Simulation summary

Compound, Space group, Case, Method, Remark, Density of states within about 0.4 eV of the Fermi level [states/eV per atom]
GdNiO3, R-3c, -, DFT-r2SCAN, doubtful, 0.112
TiRu2Ni, P4/mmm, -, WC, -, 0.982
InB4Sb5, Cm, "neutral In-on-Sb antisite (next to 3 B), 30-atom cell", HISS, -, 0.107
NiSi8Ti4Zr3, "Pm, No. 6", "neutral Ni_i center, 32-site supercell", DFT-PBEsol, "doubtful: the average over energy may be far from the value at the Fermi level itself, and can even change the other way", 0.444